Calculated properties

| Formula | Symmetry | Functional | Sizes of spin moments (with spin-orbit coupling, U) [μB] |
|---|---|---|---|
| Cl5NaU | C2/c | r2SCAN+U | 1.73 |